Simulation summary

Formula & System & Theory & Remark & Result \\
\hline
near-interfacial V_Si center in a HfO$_{2}$-on-Si(001) stack & 0.3 Å into the Si from interface 1, the upper (001) face of Si against HfO2, at a site bonded to 2 O + 2 Si & DFT-HSE06 & one site in one model; one charge is only metastable; includes a wider rearrangement of the stack; not converged with the cell's size; this method missed its lab check & E$_{t}$ − E$_{v}$ (0/-1), Si 1.44 eV; E$_{CBM}$(Si) − ε(0/-1) -0.32 eV; ε(0/-1) − E$_{VBM}$, a-HfO$_{2}$ 3.62 eV; (0/-1) charge transition level below the CBM of amorphous HfO$_{2}$ 1.94 eV; E$_{t}$ − E$_{v}$ (-2/-3), Si 1.57 eV; E$_{CBM}$(Si) − ε(-2/-3) -0.44 eV \\
an O vacancy near the interface of SiO2 on Si(110) & 3.5 Å into the amorphous SiO2 from interface 1, at a site bonded to 2 Si & HISS & one site in one model; one charge is only metastable; not converged with the cell's size; the same calculation in HSE06 missed its lab check & E$_{t}$ − E$_{v}$ (+2/+1), Si -0.47 eV; E$_{t}$ − E$_{v}$ (+2/0), Si -1.02 eV \\
Si dangling bond (three Si back bonds) near the interface of Al-doped HfO$_{2}$/SiO$_{2}$/Si(001) & 0.7 Å beneath the top (001) surface of Si in contact with SiO$_{2}$, interface 1 & HISS & one site in one model; the same calculation in HSE06 failed its lab check & E$_{t}$ − E$_{v}$ (+1/0), Si 0.12 eV; E$_{t}$ − E$_{v}$ (0/-1), Si 1.19 eV \\
H_i near the interfaces of the Hf$_{0.5}$Zr$_{0.5}$O$_{2}$/SiO$_{2}$/Si(001) stack & 2.0 Å into the amorphous Hf0.5Zr0.5O2 from interface 3, the second interface of SiO2 with Hf0.5Zr0.5O2, bonded to 1 O at charge +1, bonded to 1 Hf + 1 Zr at charge -1 & HISS & one site in one model; its depth differs with its charge; the same calculation in HSE06 missed its lab check & E$_{t}$ − E$_{v}$ (+1/-1), Si 0.62 eV \\